Mg2CdZnO4 (Pm) (+2% biaxial strain in the (001) plane, other dimensions held) was studied in DFT (PBEsol), where its lowest optical phonon at the zone centre (negative if imaginary) equals 83.44 cm⁻¹.

gallium arsenide (applied [110]–[001] shear of +4.5%) was studied in GFN1-xTB (tight binding), where its lowest optical phonon at the zone centre (negative if imaginary) equals 204.1 cm⁻¹.

SnSi7 (tin silicide) (P-43m, #215) (under biaxial strain of -1% in the (001) plane) was studied in AM05, where its lowest optical phonon at the zone centre (negative if imaginary) equals 88.78 cm⁻¹.

intermetallic Ti3Cu (Pm-3n, #223) was studied in PET-OMat-S (machine-learned potential), where its lowest optical phonon at the zone centre (negative if imaginary) equals 137.2 cm⁻¹.

RuNi2Ge6 (ruthenium nickel germanide) (P-3m1, #164) was studied in PET-OMat-S (machine-learned potential), where its lowest optical phonon at the zone centre (negative if imaginary) equals 53.76 cm⁻¹.

Within DFT-LDA, Ta3VO10 (tantalum vanadium oxide) (Pm, #6) is found to have a lowest optical phonon at the zone centre (negative if imaginary) of -246.9 cm⁻¹.

Ge2SSe3 (P3m1) was studied in PBE+D3(BJ), where its lowest optical phonon at the zone centre (negative if imaginary) equals 27.28 cm⁻¹.

Within DFT (PBEsol), HgTe (P6422) is found to have a lowest optical phonon at the zone centre (negative if imaginary) of -30.25 cm⁻¹.